Simulation summary

We ran HSE06 on r2SCAN geometries on a Zn atom (bonded to 5 O; 4.00 Å from the defect) at interstitial H (charge -1; as a hydroxyl; nearest metals Zn at 2.6 Å, Zn at 2.7 Å, In at 2.7 Å, Ga at 3.1 Å and Ga at 3.3 Å) in amorphous InGaZnO4 (remark: such values missed their lab check; a learned potential made the glass; metals trap two of the electrons, and in HSE06 such forms are almost never as stable as charge +1; includes a lasting rearrangement of the glass) and found that its quadrupole coupling C_Q of ⁶⁷Zn is 22.0 MHz.